Computed values

At the PW91 level, beta-WB (+1.5% axial strain in the [001] direction) shows a N(E) within ~0.2 eV of EF of 0.394 states/eV per atom and a mean carrier speed at the Fermi energy of 6.656 10⁵ m/s.

At the PBE+D3(BJ) level, GaNbTe4 in P2/m shows a N(E) within ~0.2 eV of EF of 0.544 states/eV per atom.

At the PBE level, ScTaN2 in P6_3/mmc (+3% [0001]/[1-100] shear strain) shows a N(E) within ~0.2 eV of EF of 0.018 states/eV per atom.

At the LDA level, ScGe2InTe5 in P3m1 shows a N(E) within ~0.2 eV of EF of 0.437 states/eV per atom.

According to PBEsol, LaInN2 in P4/mmm (on the lattice of LaYN2) has a N(E) within ~0.2 eV of EF of 0.320 states/eV per atom and a mean carrier speed at the Fermi energy of 3.012 10⁵ m/s.

According to PBE, AgCuNiSn in Pmm2 has a N(E) within ~0.2 eV of EF of 0.437 states/eV per atom.

At the PBE level, GeSi3C3Sn in Cm shows a N(E) within ~0.2 eV of EF of 0.063 states/eV per atom.

In the lab, MnZn3 (α) shows an ordered moment of 2.5 μB (for Mn, neutron diffraction). At the PBE level, MnZn3 in Cmmm (remark: not the ground state) shows a N(E) within ~0.2 eV of EF of 0.604 states/eV per atom, a mean carrier speed at the Fermi energy of 4.066 10⁵ m/s, a spin polarisation in the vicinity of the Fermi level of -41.77 % and a maximum local spin moment of 2.654 Bohr magnetons.

According to RPBE, MnFeCo in P3m1 has a N(E) within ~0.2 eV of EF of 1.351 states/eV per atom and a mean carrier speed at the Fermi energy of 2.953 10⁵ m/s.

According to LAK, TaGe in F-43m has a N(E) within ~0.2 eV of EF of 0.684 states/eV per atom and a mean carrier speed at the Fermi energy of 4.298 10⁵ m/s.

According to revPBE, Cr6BSnSi in P-6 has a N(E) within ~0.2 eV of EF of 0.969 states/eV per atom.

According to revPBE, Au4AgIn2Sn in Pmm2 (remark: doubtful: the k-mesh, or the interpolation on it, may be too coarse) has a N(E) within ~0.2 eV of EF of 0.323 states/eV per atom.

According to PBEsol, 4H hexagonal Ag (initial symmetry P63/mmc) has a N(E) within ~0.2 eV of EF of 0.273 states/eV per atom and a mean carrier speed at the Fermi energy of 13.53 10⁵ m/s.

At the r2SCAN level, Cu in I4/mmm shows a N(E) within ~0.2 eV of EF of 0.290 states/eV per atom and a mean carrier speed at the Fermi energy of 11.42 10⁵ m/s.

According to PBE, NaTiO3 in P4mm has a N(E) within ~0.2 eV of EF of 0.599 states/eV per atom.

At the rev-vdW-DF2 level, PtMnSTe in R3m shows a N(E) within ~0.2 eV of EF of 0.444 states/eV per atom, a mean carrier speed at the Fermi energy of 3.976 10⁵ m/s, a spin polarisation in the vicinity of the Fermi level of 52.08 % and a maximum local spin moment of 3.103 Bohr magnetons.